Calculated properties

Hf0.5Zr0.5O2 in space group Pca2₁ (No. 29) (clamped to the polar phase's (011) plane at +3% biaxial strain, in its own lowest orientation, one quasi-random Hf16Zr16O64 cell) was studied in GGA-PBEsol (remark: not checked against measurements), where its total energy relative to the ferroelectric orthorhombic (Pca2_1) film equals 0.0 meV per formula unit.
S substituting for Cu at the metastable form of the coincidence interface of Al-terminated θ-CuAl2(001) with Ta-terminated WC-type TaN(0001) (substituting on the most open Cu site, one solute atom per 1.08 nm², matched at 3:15 surface cells, rotated by 15°, TaN strained by 0.1% and -3.7%) was studied in r²SCAN (remark: not checked against measurements; an idealized interface, with no sites tried inside the TaN; the clean interface may be only metastable), where its segregation energy from its most stable form, off the lattice sites beside an empty Cu site, in bulk CuAl2 (negative if bound) equals -1.71 eV.
H interstitial near the o-HfO2(100)/a-SiO2 interface (6.4 Å into the amorphous SiO2 from interface 1, bonded to 1 O at charge +1, bonded to 1 Si at charge -1) was studied in r²SCAN (remark: one site in one model; a metastable level in HSE06; the H stays a proton, with its electrons on the stack's own atoms; its depth differs with its charge; the same calculation in HSE06 missed its lab check), where its ε(0/-1) − E_VBM (orthorhombic HfO2) equals 2.93 eV.
Within r²SCAN, an In atom (bonded to 6 O; 3.69 Å from the defect) at an O vacancy (charge 0; the missing O was bonded to 1 In, 2 Ga and 1 Zn; nearest metals Ga at 1.5 Å, Zn at 1.7 Å, Ga at 2.3 Å, In at 2.3 Å and Ga at 3.5 Å) in a-In–Ga–Zn–O with cation ratio In:Ga:Zn = 1:4:1 (remark: such values missed their lab check, which had only other elements; a learned potential made the glass) is found to have a ¹¹⁵In C_Q of -303 MHz and an EFG asymmetry parameter η of 0.53.